At the r2SCAN+rVV10 level, the reaction N(g) → N(surface) on initially bare Si-Co-Si-trilayer-terminated CoSi₂(111) after adsorption of 16.4 N per nm² (1.10 nm² slab cell) (remark: not checked against measurements; a rebuilt layer, which a real surface needn't reach; r2SCAN+rVV10's magnetism here may be an artefact) shows a mean ΔE_rxn from zero up to this coverage of -6.18 eV.
At the rev-vdW-DF2//r2SCAN+rVV10 level, the reaction H2O(g) → O(surface) + H2(g) on Ge(111), with one Cl on each top Ge atom, after adsorbing 1.6 O per nm² (1.25 nm² cell) (remark: r2SCAN+rVV10 missed its lab check on metals; a rebuilt layer, which a real surface needn't reach) shows a mean ΔE_rxn from zero up to this coverage of 0.66 eV.
According to r2SCAN+rVV10, the reaction 1/2 S2(g) → S(surface) on initially bare TiN(100), after adsorbing 16.8 S per nm² (0.71 nm² cell) (remark: not checked against measurements; a rebuilt layer, which a real surface needn't reach; the slab may be too thin) has a mean ΔE_rxn from zero up to this coverage of -0.94 eV and a mean energy change of the reaction on going from 11.2 nm⁻² to this coverage of -0.33 eV.
According to RPBE//r2SCAN+rVV10, the reaction 1/2 H2(g) → H(surface) on wurtzite ZnO(101̄0) with 11.9 H/nm² adsorbed on the bare surface (1.34 nm² slab cell) (remark: not checked against measurements; a rebuilt layer, which a real surface needn't reach) has a mean ΔE_rxn from zero up to this coverage of -0.24 eV and a mean energy change of the reaction on going from 8.9 nm⁻² to this coverage of -0.33 eV.
According to HSE06//r2SCAN+rVV10, the reaction HF(g) → HF(surface, split or whole) on GaN(101̄0) (one OH per top Ga, one H per top N) after HF adsorption of 8.1 nm⁻² (0.99 nm² slab cell) (remark: not checked against measurements; a rebuilt layer, which a real surface needn't reach) has a mean ΔE_rxn from zero up to this coverage of -0.92 eV and a mean energy change of the reaction on going from 6.1 nm⁻² to this coverage of -0.91 eV.
At the r2SCAN+rVV10 level, the reaction O(surface) + 2 HBr(g) → 2 Br(surface) + H2O(g) on rutile SnO₂ with 7.0 substitutions per nm² (2 Br for one O) on its originally clean (110) facet (1.29 nm² slab cell) (remark: not checked against measurements; a rebuilt layer, which a real surface needn't reach; sensitive to the slab's thickness) shows a mean ΔE_rxn from zero up to this coverage of -0.72 eV and a mean energy change of the reaction on going from 4.7 nm⁻² to this coverage of 1.03 eV.
According to rev-vdW-DF2//r2SCAN+rVV10, the reaction H(surface) + HCl(g) → Cl(surface) + H2(g) on Cl-substituted H/4H-SiC(0001̄) (one H atop each outermost C, 12.2 H per nm² replaced) (0.98 nm² slab cell) (remark: r2SCAN+rVV10 missed its lab check on metals; a rebuilt layer, which a real surface needn't reach; on the hexagonally stacked one of this polytype's two terraces) has a mean ΔE_rxn from zero up to this coverage of 0.62 eV and a mean energy change of the reaction on going from 9.2 nm⁻² to this coverage of 0.10 eV.
At the RPBE//r2SCAN+rVV10 level, the reaction O(surface) + 2 HF(g) → 2 F(surface) + H2O(g) on hexagonal La₂O₃ (0001), bare before modification, with 1.7 O/nm² substituted by 2 F each (1.20 nm² slab cell) (remark: not checked against measurements) shows a mean ΔE_rxn from zero up to this coverage of -2.12 eV and a mean energy change of the reaction on going from 0.8 nm⁻² to this coverage of -2.35 eV.
At the r2SCAN+rVV10 level, the reaction H(g) → H(surface) on initially bare Mo(100), after adsorbing 2.5 H per nm² (0.79 nm² cell) (remark: this method missed its lab check; r2SCAN+rVV10's magnetism here may be an artefact) shows a mean ΔE_rxn from zero up to this coverage of -3.19 eV.
At the RPBE//r2SCAN+rVV10 level, the reaction H2O(g) → O(surface) + H2(g) on GaAs(110) + 0.7 O/nm² (adsorbed on the bare surface) (1.35 nm² slab cell) (remark: r2SCAN+rVV10 missed its lab check on metals; a rebuilt layer, which a real surface needn't reach) shows a mean ΔE_rxn from zero up to this coverage of 0.66 eV.
According to RPBE//r2SCAN+rVV10, the reaction HBr(g) → Br(surface) + 1/2 H2(g) on initially unpassivated silicon (111), 2×2 adatom model with rest atoms, after adsorbing 7.8 bromine atoms per nm² (1.53 nm² slab cell) (remark: r2SCAN+rVV10 missed its lab check on metals; a rebuilt layer, which a real surface needn't reach) has a mean ΔE_rxn from zero up to this coverage of -1.28 eV.
According to rev-vdW-DF2//r2SCAN+rVV10, the reaction N(g) → N(surface) on initially clean Nb(110) after adsorption of 4.3 N atoms per nm² (0.92 nm² slab cell) (remark: r2SCAN+rVV10 missed its lab check) has a mean ΔE_rxn from zero up to this coverage of -7.93 eV.
At the HSE06//r2SCAN+rVV10 level, the reaction Br(g) → Br(surface) on initially bare InP(110), after adsorbing 16.3 Br per nm² (1.47 nm² cell) (remark: r2SCAN+rVV10 missed its lab check on metals; a lower structure may exist; a rebuilt layer, which a real surface needn't reach) shows a mean ΔE_rxn from zero up to this coverage of -2.14 eV.
At the r2SCAN+rVV10 level, the reaction 1/2 S2(g) → S(surface) on initially clean Ru(101̄0) after adsorption of 6.5 S atoms per nm² (0.92 nm² slab cell) (remark: this method missed its lab check; r2SCAN+rVV10's magnetism here may be an artefact) shows a mean ΔE_rxn from zero up to this coverage of -3.53 eV and a mean energy change of the reaction on going from 4.4 nm⁻² to this coverage of -3.15 eV.
According to (RPA+rSE)@PBEsol//r2SCAN+rVV10, the reaction HBr(g) → HBr(surface, split or whole) on tetragonal SrTiO₃(001) with a SrO top layer, initially bare, after 9.9 HBr per nm² are adsorbed (1.21 nm² slab cell) (remark: not checked against measurements; a lower structure may exist; a rebuilt layer, which a real surface needn't reach; rSE may overbind here) has a mean ΔE_rxn from zero up to this coverage of -1.64 eV.
At the HSE06//r2SCAN+rVV10 level, the reaction NH2(surface) + 1/2 Br2(g) → Br(surface) + 1/2 N2(g) + H2(g) on β-Si3N4(10-10) with 4.5 NH2 and 4.5 NH per nm², after replacing 3.0 NH2 per nm² by Br (1.32 nm² cell) (remark: not checked against measurements) shows a mean ΔE_rxn from zero up to this coverage of 0.53 eV.
According to HSE06//r2SCAN+rVV10, the reaction HF(g) → HF(surface, split or whole) on fluorinated anatase TiO2(101), with 5.2 terminal F and 5.2 bridging F per nm², after adsorbing 3.4 HF per nm² (1.16 nm² slab cell) (remark: not checked against measurements; a rebuilt layer, which a real surface needn't reach) has a mean ΔE_rxn from zero up to this coverage of -0.63 eV and a mean energy change of the reaction on going from 1.7 nm⁻² to this coverage of -0.80 eV.
According to r2SCAN+rVV10, the reaction OH(surface) + HF(g) → F(surface) + H2O(g) on hydroxylated m-ZrO₂ (001) surface, bridging OH density 7.5 nm⁻², following replacement of 0.9 OH nm⁻² by F (1.07 nm² slab cell) (remark: not checked against measurements) has a mean ΔE_rxn from zero up to this coverage of -0.49 eV.
According to RPBE//r2SCAN+rVV10, the reaction O(g) → O(surface) on initially clean Ag(111) after adsorption of 13.9 O atoms per nm² (0.86 nm² slab cell) (remark: r2SCAN+rVV10 missed its lab check; a rebuilt layer, which a real surface needn't reach) has a mean ΔE_rxn from zero up to this coverage of -2.89 eV.
At the rev-vdW-DF2//r2SCAN+rVV10 level, the reaction H(g) → H(surface) on initially bare Rh(100), after adsorbing 20.9 H per nm² (1.15 nm² cell) (remark: r2SCAN+rVV10 missed its lab check; r2SCAN+rVV10's magnetism here may be an artefact) shows a mean ΔE_rxn from zero up to this coverage of -2.86 eV.
According to r2SCAN+rVV10, the reaction 1/2 F2(g) → F(surface) on rearranged form of bare C54-TiSi2(001), after adsorbing 23.0 F per nm² (1.57 nm² cell) (remark: not checked against measurements; a rebuilt layer, which a real surface needn't reach; r2SCAN+rVV10's magnetism here may be an artefact) has a mean ΔE_rxn from zero up to this coverage of -4.32 eV and a mean energy change of the reaction on going from 15.3 nm⁻² to this coverage of -4.12 eV.
According to r2SCAN+rVV10, the reaction Br(g) → Br(surface) on initially clean Pd(111) after adsorption of 15.3 Br atoms per nm² (0.79 nm² slab cell) (remark: this method missed its lab check; a rebuilt layer, which a real surface needn't reach; its electronic state is in doubt; r2SCAN+rVV10's magnetism here may be an artefact) has a mean ΔE_rxn from zero up to this coverage of -2.32 eV.
At the (RPA+rSE)@PBEsol//r2SCAN+rVV10 level, the reaction NH2(surface) + HBr(g) → Br(surface) + NH3(g) on AlN(101̄0) terminated by one NH₂ per top Al and one H per top N, after NH₂→Br substitution of 1.1 per nm² (0.93 nm² slab cell) (remark: not checked against measurements) shows a mean ΔE_rxn from zero up to this coverage of -0.95 eV.
At the RPBE//r2SCAN+rVV10 level, the reaction HF(g) → HF(surface, split or whole) on fluorinated monoclinic HfO2(001), with 7.6 bridging F per nm², after adsorbing 3.8 HF per nm² (1.05 nm² cell) (remark: not checked against measurements; the starting surface has a lower form) shows a mean ΔE_rxn from zero up to this coverage of -1.01 eV and a mean energy change of the reaction on going from 1.9 nm⁻² to this coverage of -0.97 eV.